Compound & Symmetry & Case & Theory & Mean density of states in a window of roughly ±0.4 eV centred on E$_{F}$ [states/eV per atom] \\
\hline
hexagonal SrMgZn & P$\bar{6}$m2 & Al$_\text{Zn}$, 1 of 12 replaced & PBEsol & 0.766 \\
tetragonal LaRu$_{2}$SiAs & I4mm & - & r2SCAN & 0.407 \\